First-principles data

formula	symmetry	case	theory	remark	result
MgBe₂N₂	#164	neutral point defect Va_{N}, 45-atom cell	HSE06 hybrid DFT	-	calculated largest energy gap near the Fermi level 2.930 eV; calculated highest occupied to lowest unoccupied eigenvalue gap 1.037 eV; total spin moment per cell 1 μB; largest local spin magnetic moment μ_spin 0.072 μB
Fe₃CoSi₄	#146	point defect Au_{Fe}, 1 in 12	r2SCAN meta-GGA	-	substitutional energy 1.94 eV
alpha-tin	-	point defect Zn_{Sn}, 1 in 32	DFT (PBEsol)	doubtful	N(E) within ~0.4 eV of E_F 0.279 states/eV per atom
CaRhN	#131	point defect Ga_{Rh}, 1 in 8	HSE06 hybrid DFT	-	substitutional energy 0.67 eV
SnGe₂Si₉	#8	point defect Bi_{Sn}, 1 in 4	r²SCAN+rVV10	doubtful	substitutional energy 1.17 eV
Nb3TeCl7	-	neutral Cl vacancy (site 3 of 3) in a sheet, 33-atom cell	r2SCAN meta-GGA	doubtful	ionization potential (IP) 5.36 eV
Ta₈Nb₃(110)	#12	8.9 Å film	PET-OMat-S (machine-learned potential)	-	surface energy per unit area 2.37 J/m2
SrMg₆AlIn	#99	-	r2SCAN meta-GGA	-	formation energy per atom -0.14 eV/atom
Ba₂Pt₃PdZn₄	#115	neutral point defect Zn_{Pt} (4-fold site), 30-atom cell, from the pure elements	r2SCAN meta-GGA	-	energy of formation 1.37 eV
V₆CoRh	#200	-	HSE06 hybrid DFT	-	formation energy per atom -0.24 eV/atom
Ca₄Mg	#9	neutral point defect Nᵢ, 30-atom cell, Ca-rich	PET-OMat-S (machine-learned potential)	-	energy of formation -1.94 eV
Hf₃InN₂	#194	point defect Bi_{In}, 1 in 6	DFT-LDA	-	N(E) within ~0.4 eV of E_F 0.351 states/eV per atom